DFT results

According to r2SCAN meta-GGA, NbV$_4$Sn [F$\bar{4}$3m] has a spontaneous magnetization of 0.14 T and an electron spin polarisation at ε$_F$ of 15 %. At the r2SCAN meta-GGA level, ordered Ta$_{0.5}$Nb$_{0.5}$Co$_2$ [F$\bar{4}$3m] shows a spontaneous magnetization of 0.97 T and an electron spin polarisation at ε$_F$ of 11 %.